Computed values

Task: estimate the DFT-HSE06 result for BaMgPF in P4/nmm.
Answer: calculated Eg^dir 2.46 eV, calculated band gap with SOC 2.43 eV, ρ 3.96 g/cm^3 and energy above the convex hull of competing phases -18 meV per atom

Task: estimate the HSE06+D3 result for CsAgTe in P4/nmm.
Answer: calculated Eg^dir 1.87 eV, calculated band gap with SOC 1.50 eV, ρ 6.25 g/cm^3 and energy above the convex hull of competing phases 8 meV per atom

Task: estimate the DFT-HSE06 result for NaTh2(AsO4)3 in Cc.
Answer: calculated Eg^dir 6.05 eV

Task: estimate the DFT-HSE06 result for Cs₃ReO₅ in P3₁21.
Answer: calculated Eg^dir 4.31 eV, calculated band gap with SOC 4.25 eV, ρ 5.41 g/cm^3 and energy above the convex hull of competing phases -113 meV per atom

Task: estimate the DFT-HSE06 result for PdW4S8 in P63mc.
Answer: calculated Eg^dir 1.70 eV and calculated band gap with SOC 1.04 eV

Q: What does DFT-HSE06 give for RbHgF₃ in P6₃cm?
A: The calculated Eg^dir is 4.11 eV, the ρ is 5.30 g/cm^3 and the energy above the convex hull of competing phases is -19 meV per atom.

Task: estimate the DFT-HSE06 result for Na₁₅LiSi₇O₂₀(O₂)₂ in P1.
Answer: calculated Eg^dir 5.11 eV and ρ 2.44 g/cm^3

Task: estimate the DFT-HSE06 result for SrLaAlTiO6 in P4mm.
Answer: calculated Eg^dir 3.57 eV

Task: estimate the DFT-HSE06 result for Ag₃Al₂Si₃BO₁₂ in P2₁.
Answer: calculated Eg^dir 4.09 eV, calculated band gap with SOC 4.05 eV, ρ 4.24 g/cm^3 and energy above the convex hull of competing phases 20 meV per atom

Q: What does DFT-HSE06 give for Hf2TiO6 in P42/mnm?
A: The calculated Eg^dir is 4.36 eV.

Q: What does DFT-HSE06 give for CdPtO3 in R-3?
A: The calculated Eg^dir is 3.03 eV, the calculated band gap with SOC is 2.87 eV, the ρ is 9.54 g/cm^3 and the energy above the convex hull of competing phases is 61 meV per atom.

Task: estimate the DFT-r2SCAN result for Ba₂AcZr₃AsO₈ in P4mm.
Answer: calculated Eg^dir 1.10 eV